Computed values

HSE06 on r2SCAN geometries predicts that an O atom (bonded to 3 In and 1 Ga at 1.84 to 2.61 Å) in reduced-density amorphous InGaZnO<sub>4</sub> (ρ = 5.53 g cm⁻³) (defect-free, quenched sample 5) (remark: such values missed their lab check; a learned potential made the glass) has a ¹⁷O quadrupolar coupling constant C_Q of 3.77 MHz.